DFT results

DFT-LDA gives a (001)-oriented orthorhombic LaCoAl₄ surface (Pmma, No. 51) (20.8 Å film) a workfunction of 3.4 eV.
r2SCAN meta-GGA gives a (001)-oriented cubic iron surface (Fm3̄m, No. 225) (18.7 Å film) (remark: doubtful) a workfunction of 5.0 eV. In the lab, Fe (bcc, Im-3m) shows a work function of 4.68 eV (single crystal, (001) face).
PBEsol+SOC gives a sheet of Nb2CS2 a workfunction of 5.6 eV.
DFT-LDA gives the (001) surface of IrO2 (P42/mnm) (4.7 Å film) a workfunction of 4.8 eV.
r2SCAN meta-GGA predicts that a (100)-oriented monoclinic YSc₂In₂N₅ surface (C2/m, No. 12) (9.4 Å film) has a workfunction of 5.1 eV.
DFT (PBE) predicts that a (112̄0)-oriented trigonal PtNiCuAl₂ surface (P3m1, No. 156) (4.1 Å film) has a workfunction of 4.4 eV.
DFT (PBE) predicts that a (101̄1)-oriented slab of LaGa₂ (about 9 Å thick) has a workfunction of 3.7 eV.
DFT (PBEsol) predicts that a (010)-oriented orthorhombic Ti₂CN surface (Pmmn, No. 59) (4.2 Å film) has a workfunction of 3.2 eV.
r2SCAN meta-GGA gives a (110)-oriented tetragonal Nb₄TiN₅ surface (I4/mmm, No. 139) (8.8 Å film) a workfunction of 2.9 eV.
DFT-LDA gives a (100)-oriented tetragonal SrAuSi₃ surface (I4mm, No. 107) (8.8 Å film) a workfunction of 3.7 eV.
WC predicts that a (110)-oriented orthorhombic Fe₂PtNi surface (Pmmm, No. 47) (6.4 Å film) has a workfunction of 4.9 eV.
DFT (PBE) gives a (001)-oriented tetragonal Ti₂NbN₃ surface (I4/mmm, No. 139) (12.9 Å film) a workfunction of 3.2 eV.
optB88-vdW gives the (100) surface of AgIn (C2/m) (11.9 Å film) (remark: doubtful: the cells may differ in a second way, such as a distortion that only some of them made, so their differences needn't come from the stated change) a workfunction of 4.2 eV.
DFT (PBE) predicts that a neutral Te-on-Ga antisite (next to 1 Ga and 3 Te) in a sheet of Ga2TeSe (36-atom cell) (remark: doubtful) has a workfunction of 4.6 eV.
r2SCAN+rVV10 gives a (110)-oriented B2 TiRu surface (8.6 Å film) a workfunction of 4.7 eV.
DFT (PBEsol) predicts that a (110)-oriented cubic lanthanum hexaboride surface (Pm3̄m, No. 221) (8.8 Å film) has a workfunction of 5.0 eV. Experiment gives it a work function of 2.5 eV (single crystal, (110) face).